First-principles data

Formula & Symmetry & Theory & Onset of direct absorption at 1 per μm [eV] & Theoretical onset above band gap [eV] & Onset of direct absorption at 10 per μm [eV] & Direct absorption at 589 nm [per μm] & Efficiency of an ideal solar cell 0.5 μm thick by direct absorption [%] \\
\hline
YHBr3 & P2/c & r²SCAN+rVV10 shifted to the HSE06 gap & 5.13 & 0.02 & 5.42 & 0.00 & 0.0 \\
BFeHKO9P2 & P21/c, monoclinic & r²SCAN+U shifted to the HSE06 gap & 4.23 & 0.04 & 4.46 & 0.00 & 0.0 \\
C4H11GaN2S2 & P21/c, monoclinic & r²SCAN+rVV10 shifted to the HSE06 gap & 5.08 & 0.20 & 5.61 & 0.00 & 0.0 \\
RbSb2O4(PO4) & C2/c & r²SCAN shifted to the HSE06 gap & 4.83 & 0.51 & 5.68 & 0.00 & 0.0 \\
H & P63/mmc & r²SCAN+rVV10 shifted to the HSE06 gap & 10.36 & 0.15 & 10.53 & 0.00 & 0.0 \\
CsH8LaN4 & Cc, monoclinic & r²SCAN shifted to the HSE06 gap & 4.20 & 0.23 & 5.25 & 0.00 & 0.0 \\
AmO8P2Rb3 & P-3m1, trigonal & r²SCAN shifted to the HSE06 gap & 5.20 & 1.69 & 5.27 & 0.00 & 0.1 \\
O8Ta2U & C2/m, monoclinic & r²SCAN shifted to the HSE06 gap & 4.06 & 0.04 & 4.30 & 0.00 & 0.0 \\